DFT results

crystal; symmetry; functional; result
rutile-type RhO2; -; r2SCAN meta-GGA; "spin polarisation of a current along its best direction 0.0 %; largest altermagnetic splitting 0.00 eV; mean altermagnetic splitting 0.000 eV"
K2NaTi3Se8; R-3m; r2SCAN meta-GGA; calculated band gap 0.00 eV
LiBaNbO4; P6_3, No. 173; DFT (PBE); volume 17.7 Å³ per atom
BaFeAs2; Imm2, No. 44; r2SCAN meta-GGA; volume 24.5 Å³ per atom
Ca2NiO4; I4/mmm, No. 139; r2SCAN meta-GGA; "density 4.27 g/cm³; energy above competing phases 66 meV/atom; cohesive energy 5.12 eV/atom; states at Fermi level 0.49 per eV per atom"
U2BN; Cmcm, No. 63; r2SCAN meta-GGA; net moment 0.00 μB per atom
SrGdRu4P4; P4/mmm, No. 123; r2SCAN meta-GGA; "largest atomic moment 7.06 μB; magnetisation 0.00 T; size of the spin polarisation at Fermi level 0.0 %; lead of parallel spins over the best other order -1 meV per magnetic atom"
Sr4Sn3VO12; P21; r2SCANh; volume 12.8 Å³ per atom